Calculated properties

Crystal  Symmetry  Method  Isochoric specific heat at 298 K [J/(g K)]
Ba2CaBi2  #36  r²SCAN+rVV10  0.167
Li2MnSnS4  #7  r²SCAN  0.558
BeGeAsP  #9  r²SCAN  0.436
NiCr2GeO6  #146  r²SCAN+U  0.536
BaInAlTe4  #125  r²SCAN+rVV10  0.212
LuNbO4  #13  r²SCAN  0.341
ScIn3S6  R3  r²SCAN  0.394
MgZnTe2  Pna21  r²SCAN+rVV10  0.275
C10H12S4  #2  r²SCAN+rVV10  1.05
GaAl2P3  Cc  r²SCAN  0.577
monoclinic CsSnCl3  #14  r²SCAN+rVV10  0.337
Sr2Np2O7  P21/m  r²SCAN  0.299
Li2BaSiS4  #121  r²SCAN  0.564
CaSnSe3  #148  r²SCAN+rVV10  0.302
FeSn(BO3)2  #2  r²SCAN+U  0.533
CrB6H16  P-1  r²SCAN+rVV10  1.53